Calculated properties

Within HISS, substitutional niobium on the tantalum site in tetragonal TiTaMoAl (P4mm, No. 99) (substitution level 1/8) is found to have an electronic density of states near the Fermi level (within about 0.4 eV) of 0.358 states/eV per atom.
Within r2SCAN+rVV10, monoclinic Mo₂Ru₃Ni (Cm, No. 8) is found to have an electronic density of states near the Fermi level (within about 0.4 eV) of 0.972 states/eV per atom.
trigonal Pt₂Ge (P31m, No. 157) was studied in BEEF-vdW, where its electronic density of states near the Fermi level (within about 0.4 eV) equals 0.266 states/eV per atom.
Substitutional boron on the nitrogen site in anti-NiAs-type niobium nitride (substitution level 1/18) was studied in vdW-DF3-opt1, where its electronic density of states near the Fermi level (within about 0.4 eV) equals 0.269 states/eV per atom.
A neutral nickel antisite on the phosphorus site in orthorhombic HfNiP (Pnma, No. 62) (24-atom supercell) was studied in r2SCAN+rVV10, where its electronic density of states near the Fermi level (within about 0.4 eV) equals 0.492 states/eV per atom.
Within HSE03, substitutional cadmium on the gold site (6-fold site) in rhombohedral YPdAu₄ (R3m, No. 160) (25% Cd-doped) is found to have an electronic density of states near the Fermi level (within about 0.4 eV) of 0.375 states/eV per atom.
A neutral Ge vacancy in BaRuIrGe2 (I-4m2) (25-atom cell) was studied in r2SCAN, where its electronic density of states near the Fermi level (within about 0.4 eV) equals 0.469 states/eV per atom.
Within PBEsol, trigonal ZrV₃Mo₂N₆ (P3m1, No. 156) is found to have an electronic density of states near the Fermi level (within about 0.4 eV) of 0.498 states/eV per atom, a GH of 219.0 GPa, a VRH Young's modulus of 538.9 GPa, a second-order elastic constant C11 of 552.5 GPa, a second-order elastic constant C12 of 175.1 GPa and a second-order elastic constant C13 of 209.2 GPa.
A neutral Hf vacancy in HfRuRhIn (F-43m) (32-atom cell) was studied in optB88-vdW, where its electronic density of states near the Fermi level (within about 0.4 eV) equals 0.424 states/eV per atom.
Within LDA, substitutional titanium on the zirconium site in tetragonal ZrFe₂ (I4₁/amd, No. 141) ((001)-oriented, in-plane biaxial strain of -1.5%, 1 of 8 sites doped) (remark: doubtful) is found to have an electronic density of states near the Fermi level (within about 0.4 eV) of 0.921 states/eV per atom, a spin polarization around the Fermi energy of -15.74 %, a cell spin magnetic moment of 24.63 μB and a max. atomic spin moment ms of 1.855 μB.
Within r2SCAN, tetragonal PdCuIn₄ (P4/mmm, No. 123) (remark: doubtful) is found to have an electronic density of states near the Fermi level (within about 0.4 eV) of 0.345 states/eV per atom, a GH of 33.52 GPa, a VRH Young's modulus of 88.11 GPa, a Poisson's ratio (Hill) of 0.314, an aggregate compressional wave velocity VP of 3.892 km s⁻¹ and a transverse wave speed cT in a polycrystalline solid of 2.026 km s⁻¹.
A neutral Sn-on-Pt antisite (site 2 of 4) in Zr2Pt9Sn (P4/mmm) (24-atom cell) was studied in GAM, where its electronic density of states near the Fermi level (within about 0.4 eV) equals 0.526 states/eV per atom.
Within TM, a neutral Pt vacancy (next to 3 Ca and 6 Ge) in CaPtGe (P31m) (27-atom cell) is found to have an electronic density of states near the Fermi level (within about 0.4 eV) of 0.539 states/eV per atom.
A neutral interstitial hydrogen atom in orthorhombic TaNb₂ (Cmmm, No. 65) (24-atom supercell) was studied in r2SCAN, where its electronic density of states near the Fermi level (within about 0.4 eV) equals 1.224 states/eV per atom.
Within PBEsol, substitutional tantalum on the niobium site in A15 niobium-tin (Pm3̄n, No. 223) (substitution level 1/24) (remark: doubtful: the cells may differ in a second way, such as a distortion that only some of them made, so their differences needn't come from the stated change) is found to have an electronic density of states near the Fermi level (within about 0.4 eV) of 1.136 states/eV per atom.
Ti4Nb4Mo4Co3Cu (P-43m) was studied in AM05, where its electronic density of states near the Fermi level (within about 0.4 eV) equals 0.817 states/eV per atom.
Within PBEsol, orthorhombic WCrO₄ (Cmmm, No. 65) (remark: not the ground state) is found to have an electronic density of states near the Fermi level (within about 0.4 eV) of 0.288 states/eV per atom, a spin polarization around the Fermi energy of 6.65 % and a max. atomic spin moment ms of 2.434 μB.
Within HSE06, monoclinic WNbCr₂C₃ (Cm, No. 8) is found to have an electronic density of states near the Fermi level (within about 0.4 eV) of 0.306 states/eV per atom, a spin polarization around the Fermi energy of -1.40 % and a max. atomic spin moment ms of 2.360 μB.
Within r2SCAN+rVV10+SOC, tetragonal Sc₄ZrCu (P4/mmm, No. 123) is found to have an electronic density of states near the Fermi level (within about 0.4 eV) of 1.218 states/eV per atom.
Within PBEsol, substitutional indium on the zinc site in monoclinic Mg₃Pt₄Zn (C2/m, No. 12) (substitution level 1/4) (remark: doubtful) is found to have an electronic density of states near the Fermi level (within about 0.4 eV) of 0.252 states/eV per atom.
A neutral zinc monovacancy (6-fold site) in hexagonal CaZn₂ (P6₃/mmc, No. 194) (36-atom supercell) was studied in r2SCAN+D3(BJ), where its electronic density of states near the Fermi level (within about 0.4 eV) equals 0.442 states/eV per atom.
Within LDA, substitutional silver on the cobalt site in L21 FeCo₂Ga (substitution level 1/16) is found to have an electronic density of states near the Fermi level (within about 0.4 eV) of 0.771 states/eV per atom, a spin polarization around the Fermi energy of -41.35 %, a cell spin magnetic moment of 38.97 μB and a max. atomic spin moment ms of 2.680 μB.
Substitutional vanadium on the tantalum site in trigonal TaReSi (P31m, No. 157) (substitution level 1/9) was studied in r2SCAN+SOC, where its electronic density of states near the Fermi level (within about 0.4 eV) equals 0.555 states/eV per atom.
A neutral titanium monovacancy (15-fold site) in monoclinic Ti₁₀VSb₅ (C2, No. 5) (32-atom supercell) was studied in PBEsol, where its electronic density of states near the Fermi level (within about 0.4 eV) equals 1.060 states/eV per atom.